Simulation summary

pristine (001) facet of monoclinic-phase HfO2, ordered monolayer of the carboxylic acid C13H23F3O2 (R-COOH → RCOO* + H*, R = 12,12,12-trifluorododecyl, H* on a surface anion), 2.53 molecules per square nanometre, with 2 in the computational cell / rev-vdW-DF2 (remark: this kind of calculation missed its lab check; such tilts were far too large; includes a rearrangement of the surface) / average inclination of the tails to the substrate normal 63 °
metal-insulator-metal stack (amorphous SiO2, Mo(110) electrodes, O excess of 1.8 atoms/nm²), O atom (bonded to 2 Si at 1.65 Å with an angle of 123°; 2.9 Å from the defect's centre; 3.3 Å into the amorphous SiO2 from the electrode's outer plane) at C on O's site (1.4 Å outside the electrode's outer plane) in a stack / DFT-r2SCAN (remark: one small model of the interface; the stack has a lower, rebuilt form) / oxygen net charge from Bader partitioning of the ground-state density -1.68 e / electron gain on the core-hole atom in bands within about 1 eV of the Fermi level -0.01
cubic GaP, point defect Nb_Ga, total magnetization (μB): 1 for q = +1, 2 for q = 0 / DD-r2SCAN (remark: such barriers missed their lab check, and real ones can be far lower) / classical activation energy for hole capture at charge 0, from the CC diagram 0.33 eV / Marcus-theory energy barrier to hole capture, initial charge 0 0.30 eV
amorphous Ga-Zn oxide (Ga:Zn = 1:5), Zn atom (neighbours O at 1.86, 1.90 and 1.99 Å; nearest metal Zn at 2.85 Å; 2.22 Å from the defect) at an O vacancy (charge +2; the missing O was bonded to 1 Ga and 3 Zn; nearest metals Zn at 2.2 Å, Zn at 2.4 Å, Zn at 2.8 Å, Ga at 2.9 Å and Ga at 3.1 Å) / LAK on r2SCAN geometries (remark: such values missed their lab check; a learned potential made the glass; includes a lasting rearrangement of the glass) / ⁶⁷Zn quadrupole coupling C_Q (eQV_zz/h) 48.5 MHz / EFG asymmetry parameter η 0.62
ferroelectric t-PbZr0.5Ti0.5O3(001) (P4mm) between (001)-oriented vanadium plates with no voltage across them, 16 cation planes thick, ending in (Zr,Ti)O2 below and PbO above, ordered alloy, bcc V strained to fit the film, single domain / LDA on r2SCAN+rVV10 geometries (remark: not checked against measurements; the electrode is strained by up to 5.3%; a band edge is near the Fermi level in r2SCAN+rVV10, so carriers may spill into the film; an interface reacted; carriers spilled into the film in r2SCAN+rVV10, so barriers and fields reflect a pinned band edge, not the interface) / shift in the average of the top and bottom electron barriers on switching the polarization from down to up -0.08 eV
α-cristobalite SiO2(101) with 4.9 single silanols per nm², reaction O-H* + BCl3 + NMe3 → O-BCl2* + NMe3·HCl (first ligand exchange), 1.63 nm² cell / r2SCAN+rVV10 (remark: other bonds change too) / highest occupied level of the slab relative to the vacuum level after the reaction and removal of any gaseous product -8.15 eV / E_LUMO of the reacted slab vs. vacuum (any gas-phase product removed) -1.59 eV / change in outward dipole moment per cell from the pre-reaction to the post-reaction surface (any gaseous product removed) 0.02 e Å
amorphous multicomponent oxide with In, Ga and Zn cations in a mole ratio of 3:1:2, O atom (bonded to 3 In and 1 Ga; 2.99 Å from the defect) at an O vacancy with one H 2.0 Å away (charge -1; as H on metal; the missing O was bonded to 3 In; the metals nearest to the vacant site are In at 1.7 Å, In at 1.7 Å, In at 2.2 Å, Ga at 3.6 Å and Ga at 3.6 Å) / DFT-r2SCAN (remark: not checked against measurements; a learned potential made the glass; metals trap two of the electrons, and in HSE06 such forms are almost never as stable as charge +1; without the cell's charged background, about 0.2 eV higher per unit of positive charge; with the core hole its sign may differ) / initial-state chemical shift of the O 1s binding energy from its mean in the defect-free film 0.63 eV / O 1s binding energy shift in the initial-state approximation, relative to the same atom without the defect 0.06 eV
zirconium adatom on the silicon-terminated (130) face of C49-phase ZrSi2, without reconstruction, thermodynamically most stable termination / DFT-r2SCAN (remark: this method missed its lab check on pure metals' adatoms; its lowest form is Si vacancy plus Si adatom plus Zr adatom; a lower path may exist; may depend on the cell's size; uses lower magnetic states in which it wasn't relaxed; this ideal face wouldn't be stable in equilibrium) / TS energy across [001] relative to the unreconstructed defect 2.50 eV
ZnMgSe2 (P-4m2, No. 115), point defect Te_Se, ordered alloy, chemical potentials referenced to the elemental phases / rev-vdW-DF2 with HSE06 band edges (remark: not checked against measurements) / formation energy with the Fermi level at midgap 0.90 eV / favoured charge state with the Fermi energy at the middle of the band gap 0.00 e
O vacancy near the Si(001)/nitrided SiO2 interface, 2.7 Å from interface 1 in a-SiO2, coordinated by 2 Si / TASK (remark: one site in one model; one charge is only metastable; the same calculation in HSE06 missed its lab check) / thermodynamic charge-state transition energy (+2/+1) from the top of the silicon valence band -1.49 eV / thermodynamic charge-state transition energy (+2/0) from the top of the silicon valence band -1.66 eV / thermodynamic charge-state transition energy (+1/0) from the top of the silicon valence band -1.83 eV
4H-SiC (P63mc, No. 186), S_C–O_i pair, ground-state configuration in each charge state / DFT-HSE06 (remark: not checked against measurements) / ΔE_f (q = 0) at a hydrostatic volume change ΔV/V_0 = -1.5% 391 meV / ΔE_f (q = 0) at a hydrostatic volume change ΔV/V_0 = +1.5% -380 meV / change in defect formation energy at -2% biaxial strain in the (001) plane for charge state 0 936 meV / change in defect formation energy at +2% biaxial strain in the (001) plane for charge state 0 -949 meV / ΔE_form (-1% strain, uniaxial stress ∥ [100], q = 0, most stable orientation) 160 meV / ΔE_form (+1% strain, uniaxial stress ∥ [100], q = 0, most stable orientation) -202 meV
F-doped amorphous In-Ga-O (one F_O, In:Ga = 3:1) / HISS (remark: a learned potential made the glass; not checked against measurements; the sites that gave a value needn't be typical; some of the neutral vacancies are shallow in r2SCAN, and may ionise in a larger cell) / standard deviation over sites of the Fermi level, counted upwards from the conduction band minimum, at which the ion takes two electrons and parts into a neutral O vacancy and a distant ion (charge +1) 0.22 eV
indium gallium oxide (amorphous, 1 In per 5 Ga), Ga atom (bonded to 4 O; 2.33 Å from the defect) at an O vacancy with two H 3.9 and 4.1 Å away (charge 0; as two H on metals; the missing O was bonded to 3 Ga; the metals nearest to the vacant site are Ga at 2.1 Å, Ga at 2.1 Å, Ga at 2.8 Å, Ga at 2.9 Å and Ga at 2.9 Å) / DFT-r2SCAN (remark: such values missed their lab check; a learned potential made the glass; includes a lasting rearrangement of the glass; the sign means little, as η is near 1) / ⁷¹Ga C_Q -22.7 MHz / EFG asymmetry parameter η 0.91
α-Al2O3, Ca_Al–Zn_Al pair, -1 charge state, S = 1/2, symmetry close to C1 / DD-PBE0 on HSE06 geometries / total spin population on the Al atoms -0.01 electrons / total spin population on the Ca atoms 0.01 electrons / total spin population on the O atoms 1.00 electrons / total spin population on the Zn atoms 0.00 electrons
phosphorus vacancy in the vicinity of the interface between a pseudomorphic In0.5Ga0.5P layer and GaAs(001), at a depth of 0.7 Å in the In0.5Ga0.5P from interface 1, with 3 Ga + 1 In as nearest neighbors / DFT-HSE06 (remark: one site in one model; not converged with the cell's size; this method missed its lab check) / vertical charge transition level above the GaAs VBM (charge 0 → -1) 0.98 eV / relaxation energy after the vertical transition from charge 0 to -1 0.28 eV / vertical charge transition level above the GaAs VBM (charge -1 → 0) 0.45 eV / relaxation energy after the vertical transition from charge -1 to 0 0.25 eV / configuration-coordinate difference ΔQ between the 0 and -1 charge states 3.2 amu^½ Å
reaction Rh(EtCp)(chd)* + O* → Rh(EtCp)* + cyclo[CH(O)CHCH2CH2CHCH]* on Rh(100), chd: 1,3-cyclohexadiene / RPBE//rev-vdW-DF2 (remark: the path may rise further; only an estimate, as no saddle converged) / ΔE‡ from the separately adsorbed reactants 1.06 eV
non-crystalline GeSe, reaction Ge-Se + CH3OH → Ge-OCH3 + H-Se of one molecule with one Ge-Se bond, one representative reaction site, 2.4 Å bond, target Ge linked to 2 Se and 2 Ge, leaving-group Se linked to 2 Ge at 96° to that bond / transition-state theory on r2SCAN+rVV10 (remark: not checked against measurements; a learned potential made the glass; no tunnelling or back reaction) / log10 of the pre-exponential factor in s⁻¹ at 25 °C, including the zero-point contribution 14.9 / log₁₀ of the elementary-step rate constant in s⁻¹ once the molecule has reached the bond, at 400 °C -9.5 / log₁₀ k_eff (effective rate per bond in s⁻¹, equilibrium with 1 bar gas, 400 °C) -13.0 / log10 of the pre-exponential factor in s⁻¹ at 400 °C, including the zero-point contribution 13.6 / log₁₀ of the elementary-step rate constant in s⁻¹ once the molecule has reached the bond, at 900 °C -0.1 / log₁₀ k_eff (effective rate per bond in s⁻¹, equilibrium with 1 bar gas, 900 °C) -5.4
CH3CH2I* → CH3CHI* + H* on Ru(0001) precovered with 2.0 CH2CHCHCH2/nm², 1.02 nm² surface supercell / rev-vdW-DF2 (remark: this method missed its lab check on clean surfaces' barriers; only an estimate, as no saddle converged; the clean surface's value is doubtful; further bonds break past the saddle; the top lies below the separated reactants or products) / transition-state destabilization relative to the clean surface, both energies referenced to the gas (positive = less stable) 0.66 eV
amorphous ZnSnO3, reaction Zn-O + H2O → Zn-OH + H-O of one molecule with one Zn-O bond, at one 2 Å bond picked for a low transition state, with the attacked Zn bonded to 4 O, and the leaving O to 2 Zn and 1 Sn at angles of 97° and 125° to the bond, at the transition state / r2SCAN+rVV10 (remark: a learned potential made the glass; other bonds change too) / imag. freq. (rest of host fixed) 47 cm-1 / distance between the attacked Zn and the leaving O 2.48 Å / Zn–O_mol distance at the attacked Zn 2.07 Å / distance between the O of the molecule and the transferred H 1.08 Å / distance between the leaving O and the transferred H 1.35 Å
amorphous multicomponent oxide with In, Ga and Zn cations in a mole ratio of 1:1:2, H atom (neighbours Zn at 1.63 Å (which has 2 O), Ga at 1.77 Å (4 O); nearest O at 2.38 and 2.54 Å) at an O vacancy with one H 2.1 Å away (charge 0; as H on metal; the missing O was bonded to 1 In, 1 Ga and 2 Zn; the metals nearest to the vacant site are Zn at 1.6 Å, Zn at 1.9 Å, In at 2.2 Å, Ga at 3.0 Å and Ga at 3.5 Å) / HSE06 on r2SCAN geometries (remark: not checked against measurements; a learned potential made the glass; it may ionize in a larger cell; this form is never the stable one in HSE06) / Fermi contact term of the ¹H hyperfine interaction 78.6 MHz / ¹H hyperfine coupling tensor principal component (smallest in magnitude) 75.4 MHz / A_mid(¹H) (hyperfine principal value of intermediate magnitude) 75.7 MHz / ¹H A-tensor principal value (largest by absolute value) 84.6 MHz
indium gallium oxide (amorphous, 1 In per 2 Ga), O atom (bonded to 1 In and 2 Ga at 1.85 to 2.05 Å), quenched, defect-free, sample ID 4 / LAK on r2SCAN geometries (remark: such values missed their lab check; a learned potential made the glass) / ¹⁷O quadrupole coupling constant (C_Q) 4.85 MHz
the gas-phase dissociation Se(NH2)(OtBu) → Se(NH2) + OtBu / B2GP-PLYP-D3(BJ)//ωB97X-D3(BJ) (remark: not checked against measurements) / bond strength (BDE, 0 K) 2.31 eV
F-covered Si(100)-p(2×1) with all dimers doubly occupied (one F per dimer Si), C atom (in C2H5; bonded to 2 H and C, and to Si of the surface) of reacted AlEt3 (split into C4H10AlF (with F from the slab, on F) and C2H5 (on Si)), at a coverage of 0.85/nm² / HSE06 ΔSCF on r2SCAN+rVV10 geometries (remark: its lab check passed, but had no case like this; other products may be lower) / C 1s core ionization energy (relative to the vacuum level of the surface with no adsorbate, calibrated using one experimental peak) 289.99 eV
transition state in the aqueous oxidation of the Ge-H bond of Ge(GeH3)3-H (a cluster model of germanium) by H2O2 with F⁻, 3 further explicit waters, etchant at 1 mol/L, its parts already together, one-step oxidation; at this point: Ge-O forms, H-O forms, Ge-H breaks, O-O breaks and H transfer / B3LYP-D4/C-PCM / Ge–H(leaving group) distance 1.660 Å / absolute value of the imaginary frequency 838 cm-1 / forming Ge–O bond distance 2.966 Å / attack angle relative to the bond to the leaving group 7 °